Simulation summary

We ran HSE06 hybrid DFT on MoSbO4 (P-421m) and found that its largest site-resolved magnetic moment is 0.44 μB, its saturation magnetic polarisation Js is 0.00 T and its energy change from FM to the most stable non-FM ordering is -20 meV per magnetic atom.
When LaCu3O6 (C2/m) is calculated with r2SCAN meta-GGA, the calculated band gap is 0.27 eV.
When SrSiB2O6 (P212121) is calculated with r2SCAN meta-GGA, the calculated minimum direct band gap is 5.54 eV.
We ran r2SCAN meta-GGA on the (101) face of WTeO6 (Imma) and found that its ionization potential is 7.25 eV.
When Ga2Si (P2/c) is calculated with r2SCAN meta-GGA, the formation energy per atom is 0.02 eV atom⁻¹.
When the (100) face of Be2Sn2As3P (C2) is calculated with r2SCAN+rVV10, the surface energy is 1.08 J m-2.
We ran HSE06 hybrid DFT on RbLi(NO3)2 (P-4m2) and found that its calculated minimum direct band gap is 5.44 eV.
We ran r2SCAN+rVV10 on Fr2PtSb2 (Cmcm) and found that its bulk modulus is 19 GPa.
When La3As4 (Fdd2) is calculated with r2SCAN+rVV10, the crystallographic density Dx is 6.30 g cm⁻³, the formation energy ΔEcp relative to the most competing phases is 140 meV per atom, the cohesive energy is 5.01 eV atom⁻¹ and the density of states at the Fermi energy is 0.66 per eV per atom.
When La2ZnNiS6 (P1) is calculated with r2SCAN+rVV10, the crystallographic density Dx is 4.72 g cm⁻³, the formation energy ΔEcp relative to the most competing phases is 82 meV per atom, the cohesive energy is 4.88 eV atom⁻¹ and the density of states at the Fermi energy is 0.11 per eV per atom.
We ran r2SCAN+rVV10 on SiSe2 (P42/nmc) and found that its crystallographic density Dx is 4.21 g cm⁻³ and its cohesive energy is 3.86 eV atom⁻¹. As measured, SiSe2 (Ibam) has a density of 3.65 g/cm³. As measured, SiSe2 (phase not stated) has a cohesive energy of 3.61 eV per atom (heats of formation).
When keutschite (AgCu2AsS4) is calculated with r2SCAN meta-GGA, the modulus of rigidity is 25 GPa and the modulus of elasticity is 67 GPa.
We ran r2SCAN meta-GGA on marshite (CuI) and found that its crystallographic density Dx is 5.80 g cm⁻³, its formation energy ΔEcp relative to the most competing phases is 21 meV per atom and its cohesive energy is 2.77 eV atom⁻¹. In the lab, it shows a density of 5.71 g/cm³ (marshite, X-ray density) and a cohesive energy of 2.66 eV per atom (heats of formation).
When CuCo2O3 (P3m1) is calculated with r2SCAN+U, the crystallographic density Dx is 6.01 g cm⁻³ and the formation energy ΔEcp relative to the most competing phases is 66 meV per atom.
When the (110) face of CaCdO2 (P4/mmm) is calculated with r2SCAN meta-GGA, the ionization potential is 4.21 eV.
When the (10-17) surface of Ba4Os3O12 (R-3m) is calculated with r2SCAN meta-GGA, the surface energy is 0.71 J m-2.